r²SCAN+rVV10 run on Cs2Zn3SnP4 [Cm, #8] finished: formation energy = -0.4 eV per atom